DFT results

| Compound | Space group | Method | Result |
|---|---|---|---|
| VNi4Al | C2/m | DFT-r2SCAN | volume 11 Å³/atom |
| Cs3AcNb2O8 | P-3m1 | r2SCAN shifted to the HSE06 gap | onset of direct absorption at 1 per μm 6.06 eV; calculated onset above band gap 0.07 eV; onset of direct absorption at 10 per μm 6.42 eV; direct absorption at 589 nm 0.00 per μm; efficiency of an ideal solar cell 0.5 μm thick by direct absorption 0.0 % |
| Li4YPu3S8 | R-3m | DFT-HSE06 | calculated band gap 2.0 eV |
| AlPaTiO6 | P-31c | DFT-r2SCAN | field gradient Vzz (Ti) 1.49 ×10²¹ V/m²; field gradient's asymmetry (Ti) 0.00; quadrupole coupling size (Ti) 8.88 MHz; highest NQR line (Ti) 1.90 MHz; field gradient Vzz (O) -2.40 ×10²¹ V/m²; field gradient's asymmetry (O) 0.64 |
| In3PaBr7 | Cm | DFT-HSE06 | calculated least direct gap 2.88 eV |
| NaPb2NpBr8 | P2/m | r2SCAN+rVV10 shifted to the HSE06 gap | refractive index at long wavelengths 1.95; electronic permittivity 3.79; refractive index at 589 nm 2.01; birefringence at long wavelengths 0.024; birefringence at 589 nm 0.031; Abbe number 22 |
| Zr2Ru3In | P4/mmm | DFT-r2SCAN | permittivity at 633 nm (ε1) 13; permittivity at 633 nm (ε2) 20 |
| CsMnIn2Cl5 | I4/mcm | r2SCAN+U+rVV10 | electrons per atom (filled shells, Cs 5p) 6.0; band centre from the valence band top (filled shells, Cs 5p) -7.33 eV; electrons per atom (filled shells, Mn 3d) 5.2; band centre from the valence band top (filled shells, Mn 3d) -3.65 eV; electrons per atom (filled shells, In 5s) 1.9; band centre from the valence band top (filled shells, In 5s) -2.18 eV |
| Ta2Co3Si | P63/mmc | DFT-r2SCAN | energy of formation -0.4 eV/atom |
| Hf2TaFe | P4/mmm | DFT-r2SCAN | colour CIELAB (L*) 79; colour CIELAB (a*) 2; colour CIELAB (b*) 6; colour CIELAB (C*) 7 |
| Cu5Zn2Ga2 | C2/m | DFT-r2SCAN | field gradient Vzz (Zn) -3.20 ×10²¹ V/m²; field gradient's asymmetry (Zn) 0.96; quadrupole coupling size (Zn) 9.45 MHz; highest NQR line (Zn) 2.52 MHz; field gradient Vzz (Ga) 7.11 ×10²¹ V/m²; field gradient's asymmetry (Ga) 0.01 |
| Y2MgPt4Si3 | P-4m2 | DFT-r2SCAN | absorption of a small sphere in water (400 to 700 nm) 24 μm²/μm³; absorption of a small sphere in water (700 to 1350 nm) 7.5 μm²/μm³ |
| K2LiAlP2 | Ibam | DFT-r2SCAN | electron mass (along c) 0.45 m_e; electron mass (along b) 0.67 m_e; electron mass (along a) 0.70 m_e |
| LiBaNpF8 | I-4 | DFT-r2SCAN | sizes of spin moments (with spin-orbit coupling, Np) 1.63 μB; net spin moment (with spin-orbit coupling) 1.82 μB per formula unit |
| TlSe2Cl6 | C2/c | r2SCAN+rVV10 | mean Bader basin volume (Tl) 29.7 Å³; mean Bader basin volume (Se) 22.9 Å³; mean Bader basin volume (Cl) 31.0 Å³ |
| Na4U3HfN8 | R-3m | DFT-r2SCAN | electrons per atom (filled shells, N 2p) 3.9; band centre from the valence band top (filled shells, N 2p) -2.98 eV |
| iridium ditelluride (IrTe2) | P-3m1 | r2SCAN+rVV10 | mean Bader charge (Ir) -0.42 e; mean Bader charge (Te) 0.21 e |
| Nb5Cr | Cmmm | DFT-r2SCAN | nearest neighbours (Nb–Nb) 2.78 Å; nearest neighbours (Nb–Cr) 2.79 Å |
| CsMgUSe3 | P21/m | r2SCAN+rVV10 | magnetisation 0.17 T |
| Hf3NiC | Cmcm | DFT-r2SCAN | volume 16 Å³/atom |
| C12H9BBr6MoN4O2 | P-1 | r2SCAN+rVV10 | mean Bader basin volume (Br) 35.6 Å³ |
| K2ThSb2O6 | P-3m1 | r2SCAN+rVV10 | electron density of states mass 1.6 m_e; effective density of conduction states at 300 K 5.3e+19 per cm³; distance to the next conduction band 0.81 eV; hole mass 2.6 m_e; hole density of states mass 7.1 m_e; effective density of valence states at 300 K 4.8e+20 per cm³ |
| Cs4PbCd3Cl12 | Im-3m | DFT-HSE06 | calculated band gap 3.6 eV |
| CsNp(AsO4)2 | P-3 | DFT-r2SCAN | sizes of spin moments (with spin-orbit coupling, Np) 1.61 μB; net spin moment (with spin-orbit coupling) 1.78 μB per formula unit |
| ScAgAl2 | Pnma | DFT-r2SCAN | colour CIELAB (L*) 82; colour CIELAB (a*) -2; colour CIELAB (b*) 3; colour CIELAB (C*) 4 |
| CoPtSn4 | R-3m | DFT-r2SCAN | wavelength (dip in reflectance) 480 nm; reflectance (dip in reflectance) 49 % |
| C10H12BN3O2 | Pc | r2SCAN+rVV10 | mean electron mass 3.80 m_e |
| Sr2MnN2 | C2/m | DFT-r2SCAN | net moment 0.0 μB/atom |
| CaAu7Ga2Sn2 | Cmmm | DFT-r2SCAN | states at the Fermi level 0.29 per eV per atom |
| TiAl14 | P42/mnm | DFT-r2SCAN | colour CIELAB (L*) 91; colour CIELAB (a*) 1; colour CIELAB (b*) -1; colour CIELAB (C*) 1 |
| BaSrSn2Se4 | P2/m | r2SCAN+rVV10 | hole mass (at 8° from the normal to the ab plane) 0.40 m_e; hole mass (at 8° from a) 0.52 m_e; hole mass (along b) 0.64 m_e |
| molybdenum iron boride (Mo2FeB2) | Immm | DFT-r2SCAN | nearest neighbours (B–B) 1.82 Å; nearest neighbours (Fe–B) 2.11 Å; nearest neighbours (Mo–B) 2.32 Å |